Computed values

When ZnHgSeTe (space group Pmm2, no. 25) is calculated with PET-OMAD-S (machine-learned potential) (remark: without LO-TO splitting), the highest zone-center phonon is 186 cm⁻¹.
When titanium orthosilicate (space group F4̄3m, no. 216) (at a pressure of 5 GPa) is calculated with PBE, the electron effective mass is 3.51 electron masses.
We ran HSE06 on In4GaAs2Bi3 (space group I-4m2) and found that its theoretical band gap is 0.00 eV.
When Ga₂AlP₃ (space group C222, no. 21) ((010) biaxial strain, ε = -1.5%) is calculated with r2SCAN, the theoretical smallest direct gap is 1.875 eV.